compound  symmetry  case  functional  remark  result
Ge4Se3Te  Pm  +0.8% uniaxial strain along [010]  optPBE-vdW  -  volume 26.7 Å³/atom
Fe3Ge  Pm-3m  +2% uniaxial strain along [001], other dimensions held  PBEsol+DMFT  -  largest lasting moment of a d shell in the paramagnet 1.633 μB; largest instantaneous moment of a d shell 2.240 μB; mass enhancement of the quasiparticles 4.114
MnGeO4  C2/m  -  rVV10  -  lowest optical phonon at the zone centre (negative if imaginary) 160.3 cm⁻¹
C8H7SbTe2  P2_1, no. 4  -0.5% (001) biaxial strain  r2SCAN+SOC  -  theoretical smallest direct gap 0.730 eV
RuPd3  Pm-3m  -  r2SCAN meta-GGA  -  volume 14.6 Å³/atom
Pd2CuGa  P4/mmm, no. 123  +0.8% (001) biaxial strain  DFT (PBEsol)  -  density of states within about 0.2 eV of the Fermi level 0.188 states/eV per atom; mean Fermi velocity 6.377 10⁵ m/s; energy relative to the unstrained cell 0.844 meV/atom; mean in-plane stress, positive in tension 1.375 GPa
RbKCsP  P6_3mc, no. 186  -  PET-OMat-S (machine-learned potential)  without LO-TO splitting  highest zone-center phonon frequency 161 cm-1
Pt7LiCu4  Pmm2, no. 25  -  rVV10  -  density of states within about 0.4 eV of the Fermi level 0.708 states/eV per atom